Simulation summary

At the r2SCAN+rVV10 level, the reaction HCl(g) → HCl(surface, split or whole) on hydroxylated wurtzite ZnO(0001) with 5.6 bridging OH per nm², plus 1.8 HCl per nm² adsorbed on it (surface area of 1.08 nm² per cell) (remark: not checked against measurements; a rebuilt layer, which a real surface needn't reach; the polar slab has an unscreened field) shows an average reaction energy from zero to this coverage of -2.40 eV and a mean differential reaction energy over the coverage step from 0.9 per nm² to this coverage of -2.38 eV.

According to rev-vdW-DF2//r2SCAN+rVV10, the reaction HF(g) → F(surface) + 1/2 H2(g) on O-precovered Mo(110) (θ_O = 0.5 ML, 2×1, threefold hollows) after F adsorption to a coverage of 14.3 nm⁻² (surface area of 1.12 nm² per cell) (remark: r2SCAN+rVV10 missed its lab check; a rebuilt layer, which a real surface needn't reach) has an average reaction energy from zero to this coverage of -0.63 eV.

At the r2SCAN+rVV10 level, the reaction NH2(surface) + HF(g) → F(surface) + NH3(g) on (0001)-oriented AlN with NH₂ (θ = 0.75) and NH₃ (θ = 0.25) on separate top Al atoms, after F-for-NH₂ substitution at an areal density of 1.0 × 10¹⁴ cm⁻² (surface area of 1.00 nm² per cell) (remark: not checked against measurements; the polar slab has an unscreened field) shows an average reaction energy from zero to this coverage of -1.72 eV.

At the r2SCAN+rVV10 level, the reaction H2O(g) → O(surface) + H2(g) on initially clean Rh(100) after adsorption of 10.5 O atoms per nm² (surface area of 1.15 nm² per cell) (remark: this method missed its lab check; a rebuilt layer, which a real surface needn't reach; its electronic state is in doubt) shows an average reaction energy from zero to this coverage of 0.54 eV.

At the RPBE//r2SCAN+rVV10 level, the reaction HBr(g) → Br(surface) + 1/2 H2(g) on initially clean Cu(100) after adsorption of 15.8 Br atoms per nm² (surface area of 1.01 nm² per cell) (remark: r2SCAN+rVV10 missed its lab check; a rebuilt layer, which a real surface needn't reach) shows an average reaction energy from zero to this coverage of -0.31 eV.

At the r2SCAN+rVV10 level, the reaction O(surface) + Br2(g) → 2 Br(surface) + 1/2 O2(g) on originally adsorbate-free amorphous HfO₂ following oxygen-to-bromine exchange (5.0 O removed per nm², 2 Br added per O removed) (surface area of 1.20 nm² per cell) (remark: not checked against measurements; a rebuilt layer, which a real surface needn't reach; one patch of a glass that a learned potential made) shows an average reaction energy from zero to this coverage of 0.09 eV.

At the r2SCAN+rVV10 level, the reaction 1/2 H2(g) → H(surface) on initially clean Al(100) after adsorption of 6.3 H atoms per nm² (surface area of 1.27 nm² per cell) (remark: this method missed its lab check) shows an average reaction energy from zero to this coverage of -0.04 eV and a mean differential reaction energy over the coverage step from 3.1 per nm² to this coverage of -0.05 eV.

At the RPBE//r2SCAN+rVV10 level, the reaction 1/2 Cl2(g) → Cl(surface) on TiN(111), with a full layer of O in the places of the next N, after adsorbing 12.9 Cl per nm² (0.93 nm² cell) (remark: not checked against measurements; a rebuilt layer, which a real surface needn't reach) shows an average reaction energy from zero to this coverage of -1.09 eV and a mean differential reaction energy over the coverage step from 9.7 per nm² to this coverage of -0.97 eV.

At the RPBE//r2SCAN+rVV10 level, the reaction N(surface) + 3 HCl(g) → 3 Cl(surface) + NH3(g) on β-Si₃N₄(101̄0) slab, initially clean, following replacement of nitrogen by chlorine (4.5 N nm⁻², 3 Cl for each) (surface area of 1.32 nm² per cell) (remark: not checked against measurements; a rebuilt layer, which a real surface needn't reach) shows an average reaction energy from zero to this coverage of -3.63 eV and a mean differential reaction energy over the coverage step from 3.0 per nm² to this coverage of -3.13 eV.

According to RPBE//r2SCAN+rVV10, the reaction Br(g) → Br(surface) on initially clean Pt(111) after adsorption of 3.7 Br atoms per nm² (surface area of 0.80 nm² per cell) (remark: r2SCAN+rVV10 missed its lab check; r2SCAN+rVV10's magnetism here may be an artefact) has an average reaction energy from zero to this coverage of -1.97 eV.

According to HSE06//r2SCAN+rVV10, the reaction O(surface) + Br2(g) → 2 Br(surface) + 1/2 O2(g) on initially clean bixbyite In₂O₃(111) with 5.1 O atoms per nm² each replaced by 2 Br (surface area of 1.78 nm² per cell) (remark: not checked against measurements; a rebuilt layer, which a real surface needn't reach) has an average reaction energy from zero to this coverage of -0.38 eV.

According to RPBE//r2SCAN+rVV10, the reaction 1/2 Br2(g) → Br(surface) on initially bare Ag(100), after adsorbing 3.0 Br per nm² (1.33 nm² cell) (remark: r2SCAN+rVV10 missed its lab check) has an average reaction energy from zero to this coverage of -1.31 eV and a mean differential reaction energy over the coverage step from 0.8 per nm² to this coverage of -1.31 eV.

According to HSE06//r2SCAN+rVV10, the reaction Cl(g) → Cl(surface) on Si(111), with one Cl on each top Si atom, after adsorbing 3.5 Cl per nm² (1.15 nm² cell) (remark: r2SCAN+rVV10 missed its lab check on metals; a rebuilt layer, which a real surface needn't reach) has an average reaction energy from zero to this coverage of -1.87 eV.

At the RPBE//r2SCAN+rVV10 level, the reaction HCl(g) → HCl(surface, split or whole) on rearranged OH-terminated amorphous SiO₂ after adsorption of 1.4 HCl/nm² (surface area of 1.45 nm² per cell) (remark: not checked against measurements; a rebuilt layer, which a real surface needn't reach; one patch of a glass that a learned potential made) shows an average reaction energy from zero to this coverage of -0.29 eV and a mean differential reaction energy over the coverage step from 0.7 per nm² to this coverage of -0.38 eV.

At the r2SCAN+rVV10 level, the reaction H2O(g) → O(surface) + H2(g) on 4H-SiC(0001), with one H on each top Si atom, after adsorbing 24.4 O per nm² (0.98 nm² cell) (remark: this method missed its lab check on metals; a rebuilt layer, which a real surface needn't reach; on the hexagonally stacked one of this polytype's two terraces) shows an average reaction energy from zero to this coverage of -1.27 eV.

At the rev-vdW-DF2//r2SCAN+rVV10 level, the reaction H(g) → H(surface) on initially clean Pd(111) after adsorption of 7.6 H atoms per nm² (surface area of 0.79 nm² per cell) (remark: r2SCAN+rVV10 missed its lab check; its electronic state is in doubt; r2SCAN+rVV10's magnetism here may be an artefact) shows an average reaction energy from zero to this coverage of -2.95 eV.